Within HSE06, Hf2ZrTiN4 (space group Pmm2) is found to have a calculated energy band gap of 0.00 eV.